According to a mean-field microkinetic model on optB88-vdW//rev-vdW-DF2 (worse than guessing on published processes), thermal ALD of CoSi2 on Si-terminated CoSi2(111) from CoCl2, then SiCl4, then H2 (doses: 10 Pa for 2 s then 100 Pa for 10 s then 100 Pa for 10 s, with 5 s purges) (remark: this model missed its lab check; growth from the precursor alone may be false; some by-products' volatility is assumed; saturation is unsure, as dense layers rebuild the surface; self-limited growth, off the film's composition; not yet steady) has a net per-cycle Co growth at 100 °C of 0.30 atoms/nm² and a net per-cycle Si growth at 100 °C of 0.00 atoms/nm².

At the a mean-field microkinetic model on rev-vdW-DF2 (worse than guessing on published processes) level, thermal ALD of CoSi films on a (100)-oriented, Co/Si-terminated CoSi substrate by successive exposures to Co(1,4-diisopropyl-1,4-diazabutadiene)2 and Si2H6 (doses: 10 Pa for 2 s then 100 Pa for 10 s, with 5 s purges, iPr-dad: 1,4-diisopropyl-1,4-diazabutadiene) (remark: this model missed its lab check; growth from the precursor alone may be false; the model has no sink for the precursor's carbon, so any that stays limits growth; no growth of CoSi, with solid SiC favoured; that may be false, as this functional puts deposition too far uphill) shows a net per-cycle Co growth at 200 °C of 0.00 atoms/nm², a net per-cycle Si growth at 200 °C of 0.00 atoms/nm², a net per-cycle Co growth at 300 °C of 0.0088 atoms/nm², a net per-cycle Si growth at 300 °C of 0.018 atoms/nm², a net per-cycle Co growth at 400 °C of 0.00 atoms/nm² and a net per-cycle Si growth at 400 °C of 0.00 atoms/nm².